Calculated properties

[r2SCAN] titanium tantalum niobium carbide (TiTa2NbC4) in P2/m, B on the C site (B_{C}) (next to 1 Nb, 3 Ta and 2 Ti), 6.25% B doping: D(E) averaged from about 0.4 eV below to about 0.4 eV above E_F = 0.300 states/eV per atom
[PBEsol] indium gallium aluminum nitride (InGaAl4N6) in Cm, neutral Al vacancy defect (Vac_{Al}) (site 2 of 4), 36-atom simulation cell: mean outward relaxation of the nearest neighbours around the defect = 0.221 Å, greatest distance moved by any host atom = 0.297 Å
[PET-OMat-S (machine-learned potential)] GeTe(001) slab in Pnma, 4.3 Å thick film: E_surf = 0.14 J/m2
[r²SCAN+D3(BJ)-ATM] rock-salt HfN in Fm-3m: D(E) averaged from about 0.2 eV below to about 0.2 eV above E_F = 0.296 states/eV per atom, mean magnitude of the group velocity on the Fermi surface = 11.18 10⁵ m/s
[rev-vdW-DF2] Pt2Si in I4/mmm, (101) surface, 13.1 Å film: E_surf = 1.64 J/m2
[PBE+U] tetragonal zircon VBiO4(110) slab, 10.5 Å thick film: ionization energy = 7.48 eV
[PBEsol] copper cadmium titanium sulfide (Cu2CdTiS4) in I-42m, (100) surface plane, 8.2 Å thick film: E_surf = 0.80 J/m2
[PBE] intermetallic HgIn2(100) slab in I4/mmm, 5.1 Å thick film: electron work function = 3.64 eV
[PBEsol] indium gallium selenide (In3GaSe4), two-dimensional (2D) nanosheet: ionization energy = 5.97 eV
[PBE] intermetallic CoAg(11-20) slab in P-6m2, 6.8 Å thick film: electron work function = 4.31 eV
[PBE] Ge3C in P3m1, neutral C antisite on the Ge site (C_{Ge}) (next to 3 C), 36-atom simulation cell: D(E) averaged from about 0.4 eV below to about 0.4 eV above E_F = 0.269 states/eV per atom
[TPSS] t-ZrO2(100) slab, 8.9 Å thick film: calculated min. direct gap = 3.264 eV; vs observed: ZrO2 (tetragonal, P42/nmc): smallest direct gap 5.87 eV (film, nanostructure, 5 nm layers in Al2O3 nanolaminate, Al2O3 absorption subtracted, optical transmission and reflection)
[PBE] scandium indium nitride (ScIn2N3) in Cmc21 (remark: doubtful): hole effective mass (harmonic mean over directions) = 3.807 m_e
[r²SCAN+D4] cadmium selenide (CdSe) in P4/nmm: stiffness matrix element C44 = 17.88 GPa
[PBE] hafnium zirconium titanium oxide (HfZr2TiO8) in P-42m, Y on the Zr site (Y_{Zr}), sublattice concentration 1/4 (remark: doubtful: it includes the strain energy of another functional's geometry): substitution energy E_sub = 1.80 eV
[PBE] intermetallic Be24HfMn in C2/m, Ga on the Be site (Ga_{Be}) (site 5 of 10), sublattice concentration 1/24: D(E) averaged from about 0.4 eV below to about 0.4 eV above E_F = 0.202 states/eV per atom, spin polarization around the Fermi energy = -3.75 %, net spin magnetic moment per cell = 2.255 μ_B, largest atomic spin magnetic moment = 2.470 μ_B